{"formula": "θ-tantalum(III) nitride", "case": "rhodium dopant on a tantalum site, site fraction 1/18", "xc": "LDA", "electronic density of states near the Fermi level (within about 0.4 eV) [states/eV per atom]": 0.118}